the ScV6Ge6(20-21) surface (space group P6/mmm) was studied in r2SCAN, where its surface energy equals 2.0 J/m². Within r2SCAN+rVV10, the ordered BiTe0.5Se2.5(100) surface (space group Cmcm) is found to have a surface energy of 0.2 J/m². Within PBEsol, the (013) surface of MgNiIn (space group Fddd) (no spin) is found to have a surface energy of 1.1 J/m². the Y7Pd8AuBi8(110) surface (space group F-43m) was studied in r2SCAN, where its surface energy equals 1.0 J/m². Within r2SCAN, the ordered ZnTe0.2Se0.8(210) surface (space group I-4) is found to have a surface energy of 0.4 J/m². Within r2SCAN, the Zr2Cu(201) surface (space group C2/m) is found to have a surface energy of 1.9 J/m². Within r2SCAN, the Ca12Be17O29(111) surface (space group F-43m) is found to have a surface energy of 0.9 J/m². the Hf6ON2(10-10) surface (space group P-31m) was studied in r2SCAN+rVV10, where its surface energy equals 2.3 J/m². Within r2SCAN, the hcp hafnium(11-21) surface (space group P63/mmc) is found to have a surface energy of 2.1 J/m². the Ti5VC3(010) surface (space group C2/m) was studied in r2SCAN, where its surface energy equals 2.7 J/m². Within r2SCAN, the CuNi9O10(2-21) surface (space group P-1) is found to have a surface energy of 1.1 J/m². the Zr4GaN2(10-13) surface (space group P63/mmc) was studied in r2SCAN, where its surface energy equals 1.9 J/m².